Calculated properties

We ran rev-vdW-DF2 on a sheet of Zn2PI in R3m (1 layer) (remark: doubtful) and found that its IP is 4.14 eV. We ran PBE on a freestanding sheet of SnSeS (remark: doubtful) and found that its IP is 6.33 eV. When the (100) surface of ZrSiO4 in #119 (t_film = 3.7 Å) is calculated with PBEsol, the IP is 7.37 eV. When a sheet of MoW3S8 is calculated with PBEsol, the IP is 5.77 eV.